Calculated properties

Crystal & Symmetry & Method & Remark & Magnetic moment per atom [μB per atom] \\
\hline
Ga11CrSe30 & P1 & r2SCAN+rVV10 & the magnetic order is undecided & 0.07 \\
Ca3AgO4 & Pm-3m & DFT-r2SCAN & - & 0.00 \\
Mg2Ag6Ga & P4_2/mnm & r2SCAN+rVV10 & - & 0.00 \\
Ti2Ga2Al & P4/m & DFT-r2SCAN & - & 0.00 \\
LaPr15I16O80 & C2 & DFT-r2SCAN & 4f moments left out & 0.00 \\
KZn2(BO3)Cl2 & R32 & DFT-HSE06 & - & 0.00 \\
Dy2ThRu & Pnma & DFT-r2SCAN & 4f moments left out & 0.00 \\
Cu5Au4Al & P4/m & DFT-r2SCAN & - & 0.00 \\
Ni6CuAl & Fm-3m & DFT-r2SCAN & - & 0.36 \\
Pd3PtS4 & P4_2/m & DFT-r2SCAN & - & 0.00 \\
Cu3Al & Pmmn & DFT-r2SCAN & - & 0.00 \\
spinel nickel germanate & - & r2SCAN+U+rVV10 & - & 0.00 \\
Bi6O8S & R-3 & DFT-HSE06 & - & 0.00 \\
ordered Ta0.2Nb0.8C & R-3m & DFT-r2SCAN & - & 0.00 \\
lithium cadmium borate & P-6 & DFT-r2SCAN & - & 0.00 \\
K3In2Te4 & Pnnm & DFT-r2SCAN & - & 0.00 \\
LuAgPb & P-62m & DFT-r2SCAN & - & 0.00 \\
Pd3Tl2P & Cmcm & DFT-r2SCAN & - & 0.00 \\
La2Pd5Ge2 & R-3m & DFT-r2SCAN & - & 0.00 \\
K2SrSnTe4 & P21212 & r2SCAN+rVV10 & - & 0.00 \\
bismuth orthoborate & P2_1/c & r2SCAN+rVV10 & - & 0.00 \\
Ti4ZnN2 & P63/mmc & DFT-r2SCAN & - & 0.00 \\
LaSiBr & P-3m1 & r2SCAN+D4 & - & 0.00 \\
Ca4Zr3V8TcO32 & Fmm2 & DFT-r2SCAN & the magnetic order is undecided & 0.06 \\